Calculated properties

According to DFT (r2SCAN), Ba$_{3}$Zr$_{2}$PbO$_{9}$ (P$\bar{3}$m1) ((0001)-plane biaxial strain: -2.25%, cell clamped out of plane) has an energy relative to the unstrained cell of 18.00 meV/atom and a mean in-plane stress, positive in tension of -8.929 GPa.